Calculated properties

Calculations on a C atom (in a molecule with no bond to the surface; bonded to H, N and C; one of 2 alike) of intact adsorbed pyridine on α-cristobalite SiO2(101) with 4.9 single silanols per nm² (coverage 0.61 per nm²) with HSE06 ΔSCF on r2SCAN+rVV10 geometries (remark: not checked against measurements) yield a core-level C 1s binding-energy shift (relative to C bonded to H, N and C in gaseous pyridine) of 0.11 eV.

Calculations on a C atom (bonded to 3 H and C) of intact adsorbed acetic acid on OH-terminated amorphous HfO2 (6.7 OH nm⁻²) (adsorption density 0.84 nm⁻²) with PBEsol ΔSCF on r2SCAN+rVV10 geometries (remark: not checked against measurements; one small patch, and a learned potential made the glass) yield a core-level C 1s binding-energy shift (relative to C bonded to 3 H and C in gaseous AcOH) of -0.97 eV.

With r2SCAN ΔSCF on r2SCAN+rVV10 geometries, we obtain for a C atom (in C2H5N; bonded to 2 H and N, and to 3 Mo of the surface) of the adsorbed product of the step NMe2* → MeN=CH2* + H* (earlier: NMe2 is adsorbed alone) on bare (110)-oriented molybdenum surface (adsorption density 0.89 nm⁻²) (remark: not checked against measurements; the product may have lower forms) a core-level C 1s binding-energy shift (relative to C bonded to 3 H and N in gaseous HNMe2, after adding the adsorbate-free surface's work function) of -1.87 eV, an initial-state part of the C 1s shift (relative to C bonded to 3 H and N in gaseous HNMe2, after adding the adsorbate-free surface's work function) of 2.02 eV and a final-state (screening) part of the C 1s shift (relative to C bonded to 3 H and N in gaseous HNMe2, after adding the adsorbate-free surface's work function) of -3.89 eV.

Calculations on a C atom (bonded to 3 H and C) of intact adsorbed acetylacetone (enol) on bare (0001)-oriented ruthenium surface (adsorption density 0.99 nm⁻²) with RPBE ΔSCF on r2SCAN+rVV10 geometries (remark: not checked against measurements) yield a core-level C 1s binding-energy shift (relative to C bonded to 3 H and C in gaseous Hacac, 1.49 Å from its heavy neighbour, after adding the adsorbate-free surface's work function) of -1.47 eV.

With r2SCAN ΔSCF on r2SCAN+rVV10 geometries, we obtain for a C atom (in C2H6Ga; bonded to 3 H and Ga; one of 2 alike) of the adsorbed product of the step O-H* + GaMe3 → O-GaMe2* + CH4 on hydroxylated α-Al2O3(0001), with 15.3 bridging OH per nm² (coverage 0.73 per nm²) (remark: not checked against measurements; the product may have lower forms) a core-level C 1s binding-energy shift (relative to C bonded to 3 H and Ga in gaseous GaMe3) of -1.36 eV, an initial-state part of the C 1s shift (relative to C bonded to 3 H and Ga in gaseous GaMe3) of -0.46 eV and a final-state (screening) part of the C 1s shift (relative to C bonded to 3 H and Ga in gaseous GaMe3) of -0.90 eV.

With PBEsol ΔSCF on r2SCAN+rVV10 geometries, we obtain for a C atom (in C4H10Ga; bonded to 3 H and C; one of 2 alike) of reacted GaEt3 (split into C4H10ClGa (with Cl from the slab, with no bond to the surface) and C2H5 (on Si)) on Cl-terminated Si(100)-(2×1) (one Cl per dimer atom) (adsorption density 0.85 nm⁻²) (remark: not checked against measurements; other products may be lower) a core-level C 1s binding-energy shift (relative to C bonded to 3 H and C in gaseous GaEt3) of -0.84 eV.

Calculations on a C atom (in C4H12NSi; bonded to 3 H and C; one of 2 alike) of the adsorbed product of the step N-H* + SiH2(NEt2)2 → N-SiH2(NEt2)* + HNEt2 on (0001) surface of β-Si3N4 with NH2 and NH coverages of 6.0 and 6.0 nm⁻² (adsorption density 0.67 nm⁻²) with r2SCAN ΔSCF on r2SCAN+rVV10 geometries (remark: not checked against measurements; the product may have lower forms) yield a core-level C 1s binding-energy shift (relative to C bonded to 3 H and C in gaseous SiH2(NEt2)2) of -0.88 eV, an initial-state part of the C 1s shift (relative to C bonded to 3 H and C in gaseous SiH2(NEt2)2) of -0.16 eV and a final-state (screening) part of the C 1s shift (relative to C bonded to 3 H and C in gaseous SiH2(NEt2)2) of -0.72 eV.